Computed values

Q: What does PBEsol give for ordered SrMg0.5Zn0.5 [R3m]?
A: The min. optical phonon freq. at Γ (imag. as negative) is 70.74 cm-1.

Task: estimate the PET-OMAD-S (machine-learned potential) result for AgPd2Sc2 [P4/mbm].
Answer: min. optical phonon freq. at Γ (imag. as negative) 68.15 cm-1

Q: What does MACE-MPA-0 (machine-learned potential) give for Zn2ZrY [P4/mmm]?
A: The min. optical phonon freq. at Γ (imag. as negative) is 95.03 cm-1.

Q: What does SevenNet-0 (machine-learned potential) give for CuPd2Hf [I4/mmm]?
A: The min. optical phonon freq. at Γ (imag. as negative) is 94.41 cm-1.

Q: What does PBEsol give for Sc5PS4 [Immm]?
A: The min. optical phonon freq. at Γ (imag. as negative) is 107.8 cm-1.

Task: estimate the PET-MAD-S 1.6 (machine-learned potential) result for Ti2Mo2Ru [I4/mmm].
Answer: min. optical phonon freq. at Γ (imag. as negative) 115.4 cm-1

Task: estimate the PET-OMat-S+D3(BJ) (machine-learned potential) result for SrBaSi [Pnma].
Answer: min. optical phonon freq. at Γ (imag. as negative) 51.93 cm-1

Task: estimate the PBEsol result for Co5Si [P4/mmm].
Answer: min. optical phonon freq. at Γ (imag. as negative) 137.9 cm-1

Q: What does PBEsol give for Cs2AsF5 [I4mm]?
A: The min. optical phonon freq. at Γ (imag. as negative) is 47.66 cm-1.

Q: What does PBEsol give for SrCu3Si2 [P63/mmc]?
A: The min. optical phonon freq. at Γ (imag. as negative) is 60.18 cm-1.

Q: What does EAM (force field) give for NiPdCo2 [I-4m2]?
A: The min. optical phonon freq. at Γ (imag. as negative) is 157.2 cm-1.

Task: estimate the PBEsol result for La4CSe3 [P2/c].
Answer: min. optical phonon freq. at Γ (imag. as negative) 64.55 cm-1

Task: estimate the PBEsol result for Fe6Ga2Al [C2/m].
Answer: min. optical phonon freq. at Γ (imag. as negative) 58.59 cm-1

Task: estimate the PBEsol result for Al2Cu4Ag [I4/mmm].
Answer: min. optical phonon freq. at Γ (imag. as negative) 97.72 cm-1

Q: What does PBEsol give for Al5PdY3 [P-62m]?
A: The min. optical phonon freq. at Γ (imag. as negative) is 119.0 cm-1.

Task: estimate the MACE-MPA-0 (machine-learned potential) result for Ir4RuY5 [P4/mmm].
Answer: min. optical phonon freq. at Γ (imag. as negative) 41.38 cm-1

Task: estimate the rVV10 result for VMg2I6 [C2/m].
Answer: min. optical phonon freq. at Γ (imag. as negative) 44.91 cm-1

Q: What does PBEsol give for AuNb2C [R3m]?
A: The min. optical phonon freq. at Γ (imag. as negative) is 93.33 cm-1.

Task: estimate the rVV10 result for CoAsO4 [C2/m].
Answer: min. optical phonon freq. at Γ (imag. as negative) 214.4 cm-1

Q: What does EAM (force field) give for MoPt2Ag [P4/mmm]?
A: The min. optical phonon freq. at Γ (imag. as negative) is 63.22 cm-1.

Q: What does rVV10 give for V2BaF12 [P1]?
A: The min. optical phonon freq. at Γ (imag. as negative) is 42.04 cm-1.

Q: What does PET-OMAD-S (machine-learned potential) give for IrY2Ge [P21/m]?
A: The min. optical phonon freq. at Γ (imag. as negative) is 64.22 cm-1.

Task: estimate the PBEsol result for GaAgMg2Se4 [I-42m].
Answer: min. optical phonon freq. at Γ (imag. as negative) 42.38 cm-1

Q: What does MACE-MPA-0 (machine-learned potential) give for Sc4HfNi5 [P4/mmm]?
A: The min. optical phonon freq. at Γ (imag. as negative) is 44.95 cm-1.

Q: What does SevenNet-l3i5 (machine-learned potential) give for KH2NiPO5 [Pmn21]?
A: The min. optical phonon freq. at Γ (imag. as negative) is -86.90 cm-1.

Task: estimate the EAM (force field) result for Pd2Co3Fe [P3m1].
Answer: min. optical phonon freq. at Γ (imag. as negative) 51.59 cm-1

Task: estimate the PET-OMat-S (machine-learned potential) result for Fe5Cr2 [I4/mmm].
Answer: min. optical phonon freq. at Γ (imag. as negative) 84.12 cm-1

Task: estimate the PBEsol result for CdZn3Se3Te [P3m1].
Answer: min. optical phonon freq. at Γ (imag. as negative) 26.76 cm-1

Task: estimate the PET-OMAD-S (machine-learned potential) result for Hf3Rh2CuGaAl2 [Amm2].
Answer: min. optical phonon freq. at Γ (imag. as negative) 86.34 cm-1

Task: estimate the EAM (force field) result for NiCo2Fe2 [R3m].
Answer: min. optical phonon freq. at Γ (imag. as negative) 66.87 cm-1

Q: What does PET-OMat-S (machine-learned potential) give for MgYCuP2 [P3m1]?
A: The min. optical phonon freq. at Γ (imag. as negative) is 82.66 cm-1.

Q: What does PBEsol give for CaRbBrI2 [P21/m]?
A: The min. optical phonon freq. at Γ (imag. as negative) is 33.31 cm-1.